cubic perovskite BaPaO3
functional: DFT-r2SCAN
maximum site-projected spin moment: 0.720 μ_B

indium gallium phosphide In2Ga3P5 in R3m
functional: AM05
effective mass of electrons: 0.12 m_e

GaB2N2Sb in P3m1
functional: DFT-PBEsol
volume per atom: 11.6 Å^3/atom

BiVC2 in P3m1
functional: rev-vdW-DF2
electronic DOS in a window of about ±0.4 eV centered on the Fermi energy: 0.426 states/eV per atom

lithium gold sulfide LiAuS2 in P1
functional: DFT-PBEsol
remark: doubtful
hole effective mass m_h* harmonically averaged over directions: 1.403 m_e

lucabindiite (KAs4O6Cl)
functional: DFT (LDA)
theoretical E_g (direct): 2.919 eV

HfZr2TiO8 in C222, -2% biaxial strain in the (001) plane
functional: mBJ
effective mass of electrons: 1.20 m_e

BaMgTe4 in P21/c
functional: DFT-PBEsol
effective mass of electrons: 0.36 m_e

intermetallic NbMoPt6 in P-6m2, uniaxially strained by -2% along [0001]
functional: DFT-r2SCAN
electronic DOS in a window of about ±0.2 eV centered on the Fermi energy: 0.574 states/eV per atom
elastic strain energy: 6.922 meV per atom
uniaxial stress (tension positive): -6.989 GPa

C in Fd-3m
functional: DFT-HSE06
theoretical E_g (direct): 7.077 eV
observed: smallest direct gap = 7.5 eV (diamond, approximate)

indium aluminum antimonide InAlSb2 in Pmn21, -1.5% isotropic strain within the (100) plane
functional: DFT-PBE
volume per atom: 32.7 Å^3/atom

ruthenium silicide Ru2Si in Pnma
functional: DFT-r2SCAN
electronic DOS in a window of about ±0.4 eV centered on the Fermi energy: 0.728 states/eV per atom

intermetallic Pd2Au3Ag in C2/m, +0.5% isotropic strain within the (001) plane
functional: DFT-r2SCAN
electronic DOS in a window of about ±0.2 eV centered on the Fermi energy: 0.315 states/eV per atom
elastic strain energy: 0.541 meV per atom
mean biaxial stress (tension positive): 0.972 GPa

SnWO5 in Pmc21, -1% uniaxial strain along [001]
functional: DFT-r2SCAN
frequency of the lowest Γ-point optical mode (negative values denote imaginary frequencies): 38.52 1/cm
mean electronic dielectric constant ε_∞: 3.600
direction-averaged n(0): 1.897

PbSrHf2O6 in Pmm2, on the lattice of BaSrHf2O6
functional: mBJ
theoretical E_g (direct): 4.358 eV

SiGe in R-3m, uniaxially strained by +0.5% along [0001]
functional: DFT (LDA)
volume per atom: 21.0 Å^3/atom